DFT results

Antisite niobium on the indium sublattice (Nb(In)) in NbInO4 [C2/m, no. 12] was studied in HSE06 hybrid DFT (remark: further charges may be stable), where its transition level above valence band (+2/+1) equals 3.68 eV, its transition level below conduction band (+2/+1) equals 1.38 eV, its transition level above valence band (+1/0) equals 4.07 eV, its transition level below conduction band (+1/0) equals 0.98 eV, its transition level above valence band (0/-1) equals 4.52 eV and its transition level below conduction band (0/-1) equals 0.53 eV.
Within HSE06 hybrid DFT, F on O's site in Sr2ZnMoO6 [I4/m] (site 8h at 0.22 0.3 0) (remark: further charges may be stable) is found to have a transition level above valence band (+1/0) of 3.34 eV and a transition level below conduction band (+1/0) of 0.31 eV.
Within r²SCAN with HSE06 band edges, a vacant yttrium site (Va(Y)) in Y4C7 [P2_1/c, no. 14] (site 4e at 0.12 0.04 0.38) is found to have a transition level above valence band (0/-1) of 0.01 eV, a transition level below conduction band (0/-1) of 1.18 eV, a transition level above valence band (-1/-2) of 0.03 eV, a transition level below conduction band (-1/-2) of 1.15 eV, a transition level above valence band (-2/-3) of 0.07 eV and a transition level below conduction band (-2/-3) of 1.11 eV.
Within r2SCAN meta-GGA, the magnesium-nitrogen pair (Mg(Zn)–N(O)) in wurtzite ZnO is found to have a transition level above valence band (0/-1) of 0.72 eV.
Si vacancy in Cd2SnSiAs4 [I-4] was studied in r²SCAN+rVV10 with HSE06 band edges, where its transition level above valence band (+2/0) equals 0.04 eV and its transition level below conduction band (+2/0) equals 0.87 eV.
Silicon incorporated on the aluminum sublattice (Si(Al)) in AlSr3Sb3 [Cmce, no. 64] was studied in r²SCAN+rVV10 with HSE06 band edges, where its transition level above valence band (+1/0) equals 0.83 eV and its transition level below conduction band (+1/0) equals 0.20 eV.
Silicon incorporated on the aluminum sublattice (Si(Al)) in AlInP2 [P-4m2, no. 115] was studied in HSE06 hybrid DFT (remark: further charges may be stable), where its transition level above valence band (+1/0) equals 2.22 eV and its transition level below conduction band (+1/0) equals 0.05 eV.
Within DD-RSH-CAM, fluorine incorporated on the sulfur sublattice (F(S)) in DyPS4 [I4_1/acd, no. 142] (site 32g at 0.09 0.11 0.0) (remark: 4f levels left out) is found to have a transition level above valence band (+1/-1) of 2.20 eV and a transition level below conduction band (+1/-1) of 1.51 eV.
Within DD-RSH-CAM, the vacancy (Va(C)) in diamond (C) is found to have a transition level above valence band (-1/-2) of 5.12 eV and a transition level below conduction band (-1/-2) of 0.46 eV.
Antisite tellurium on the indium sublattice (Te(In)) in In2Te2Se [Cc, no. 9] (site 4a at 0.05 0.26 0.51) was studied in HSE06 hybrid DFT, where its transition level above valence band (+3/+2) equals 0.02 eV, its transition level below conduction band (+3/+2) equals 1.67 eV, its transition level above valence band (+2/+1) equals 0.11 eV, its transition level below conduction band (+2/+1) equals 1.57 eV, its transition level above valence band (+1/0) equals 0.62 eV and its transition level below conduction band (+1/0) equals 1.06 eV.
Within r²SCAN with HSE06 band edges, interstitial B in rutile SnO2 [P42/mnm] (remark: further charges may be stable) is found to have a transition level above valence band (+3/+2) of 2.62 eV, a transition level below conduction band (+3/+2) of 0.22 eV, a transition level below conduction band (+2/+1) of 0.10 eV and a transition level below conduction band (+1/0) of 0.02 eV.
Within r²SCAN with HSE06 band edges, interstitial hydrogen (H(i)) in WSrON2 [P1, no. 1] is found to have a transition level above valence band (+1/0) of 1.40 eV and a transition level below conduction band (+1/0) of 0.00 eV.
Chromium incorporated on the gallium sublattice (Cr(Ga)) in AlGa7P8 [F-43m, no. 216] (site 4a at 0 0 0) was studied in HSE06 hybrid DFT, where its transition level above valence band (+1/0) equals 0.24 eV, its transition level below conduction band (+1/0) equals 2.03 eV, its transition level above valence band (0/-1) equals 1.11 eV, its transition level below conduction band (0/-1) equals 1.16 eV, its transition level above valence band (-1/-2) equals 2.04 eV and its transition level below conduction band (-1/-2) equals 0.23 eV.
Cu vacancy in Cu2AlBSe4 [I-4] (site 2c at 0 0.5 0.25) was studied in DD-RSH-CAM, where its transition level above valence band (0/-1) equals 0.10 eV and its transition level below conduction band (0/-1) equals 2.99 eV.
Within r²SCAN with HSE06 band edges, a vacant zinc site (Va(Zn)) in Zn7CdSe8 [F-43m, no. 216] (site 4b at 0.5 0.5 0.5) is found to have a transition level above valence band (-1/-2) of 0.88 eV and a transition level below conduction band (-1/-2) of 1.34 eV.
Within PBE0, the boron-boron pair (B(Mg)–B(Mg)) in MgO [Fm-3m, no. 225] is found to have a transition level above valence band (+2/0) of 4.10 eV and a transition level above valence band (0/-1) of 6.68 eV.
Interstitial copper (Cu(i)) in Zn3O9S2 [P2_1/m, no. 11] was studied in HSE06 hybrid DFT, where its transition level above valence band (+2/+1) equals 1.98 eV, its transition level below conduction band (+2/+1) equals 3.64 eV, its transition level above valence band (+1/-1) equals 4.45 eV and its transition level below conduction band (+1/-1) equals 1.17 eV.
A native gold interstitial (Au(i)) in Au2O3 [Fdd2, no. 43] was studied in r²SCAN with HSE06 band edges, where its transition level above valence band (+2/+1) equals 0.66 eV, its transition level below conduction band (+2/+1) equals 1.85 eV, its transition level above valence band (+1/0) equals 1.86 eV and its transition level below conduction band (+1/0) equals 0.65 eV.
Nitrogen incorporated on the oxygen sublattice (N(O)) in Ruddlesden–Popper Sn2Ba3O7 (site 8g at 0 0.5 0.1) was studied in HSE06 hybrid DFT, where its transition level above valence band (+1/0) equals 1.08 eV, its transition level below conduction band (+1/0) equals 2.46 eV, its transition level above valence band (0/-1) equals 2.20 eV and its transition level below conduction band (0/-1) equals 1.34 eV.
Mn on Ga's site in α-Ga2O3 [R-3c] was studied in HSE06 hybrid DFT, where its transition level above valence band (+1/0) equals 2.41 eV, its transition level below conduction band (+1/0) equals 2.21 eV, its transition level above valence band (0/-1) equals 3.32 eV and its transition level below conduction band (0/-1) equals 1.30 eV.
Within DD-RSH-CAM, interstitial hydrogen (H(i)) in HgMgS2 [P3m1, no. 156] (remark: further charges may be stable) is found to have a transition level above valence band (+1/-1) of 2.26 eV and a transition level below conduction band (+1/-1) of 0.04 eV.
A native scandium interstitial (Sc(i)) in wolframite-type TaScO4 was studied in HSE06 hybrid DFT, where its transition level above valence band (+3/+2) equals 4.37 eV, its transition level below conduction band (+3/+2) equals 1.45 eV, its transition level above valence band (+2/+1) equals 4.59 eV, its transition level below conduction band (+2/+1) equals 1.23 eV, its transition level above valence band (+1/0) equals 4.76 eV and its transition level below conduction band (+1/0) equals 1.07 eV.
Aluminum incorporated on the silicon sublattice (Al(Si)) in chalcopyrite MgSiAs2 was studied in r²SCAN with HSE06 band edges (remark: further charges may be stable), where its transition level above valence band (0/-1) equals 0.13 eV and its transition level below conduction band (0/-1) equals 1.68 eV.
Within r²SCAN with HSE06 band edges, Er on Hg's site in Cu2HgSnSe3S [Cm] (remark: 4f levels left out) is found to have a transition level above valence band (+1/0) of 0.40 eV and a transition level below conduction band (+1/0) of 0.01 eV.
Within r²SCAN+rVV10 with HSE06 band edges, antisite germanium on the sulfur sublattice (Ge(S)) in GeS [P2_1/m, no. 11] (remark: further charges may be stable; The perfect crystal gains by a distortion that a defect or a carrier set off in another calculation, so it is probably unstable at 0 K, and these numbers are for the undistorted form) is found to have a transition level above valence band (0/-1) of 0.16 eV, a transition level below conduction band (0/-1) of 0.31 eV, a transition level above valence band (-1/-2) of 0.25 eV and a transition level below conduction band (-1/-2) of 0.22 eV.
Lanthanum incorporated on the mercury sublattice (La(Hg)) in InHgAsSe [R3m, no. 160] was studied in r²SCAN+rVV10 with HSE06 band edges, where its transition level above valence band (+1/0) equals 0.20 eV and its transition level below conduction band (+1/0) equals 0.00 eV.
Magnesium incorporated on the lanthanum sublattice (Mg(La)) in AgLaSrSe2S [Cmcm, no. 63] was studied in r²SCAN+rVV10 with HSE06 band edges (remark: further charges may be stable), where its transition level above valence band (0/-1) equals 0.33 eV and its transition level below conduction band (0/-1) equals 1.98 eV.
A vacant bromine site (Va(Br)) in Li6NBr3 [Ibca, no. 73] (site 8d at 0.25 0.23 0) was studied in r²SCAN with HSE06 band edges, where its transition level above valence band (+1/0) equals 2.37 eV, its transition level below conduction band (+1/0) equals 1.12 eV, its transition level above valence band (0/-1) equals 3.10 eV and its transition level below conduction band (0/-1) equals 0.38 eV.
Within DD-RSH-CAM, sulfur incorporated on the chlorine sublattice (S(Cl)) in AuCl [I4_1/amd, no. 141] is found to have a transition level above valence band (0/-1) of 1.63 eV and a transition level below conduction band (0/-1) of 1.41 eV.
A vacant silver site (Va(Ag)) in SnCdAg2S4 [Pc, no. 7] (site 2a at 0.26 0.33 0.75) was studied in DD-RSH-CAM (remark: further charges may be stable), where its transition level above valence band (+1/-1) equals 0.35 eV and its transition level below conduction band (+1/-1) equals 1.72 eV.
Within HSE06 hybrid DFT, the gold-bismuth pair (Au(Si)–Bi(Si)) in Si-I (remark: at or just beyond a band edge in HSE06) is found to have a transition level above valence band (+2/+1) of -0.06 eV, a transition level below conduction band (+2/+1) of 1.20 eV, a transition level above valence band (-1/-2) of 1.14 eV and a transition level below conduction band (-1/-2) of 0.00 eV.
Within r2SCAN meta-GGA, the carbon-molybdenum pair (C(S)–Mo(W)) in tungstenite (WS2) [P6_3/mmc, no. 194] is found to have a transition level above valence band (0/-1) of 0.35 eV and a transition level above valence band (-1/-2) of 1.16 eV.